First-principles data

Calculations on the reaction HBr(g) → HBr(surface, split or whole) on initially bare Cu2O(111), after adsorbing 7.3 HBr per nm² (1.24 nm² cell) with rev-vdW-DF2//r2SCAN+rVV10 (remark: not checked against measurements; a rebuilt layer, which a real surface needn't reach) yield a mean reaction energy (from zero up to this coverage) of -1.55 eV and a mean reaction energy (from 4.8 per nm² up to this coverage) of -1.01 eV.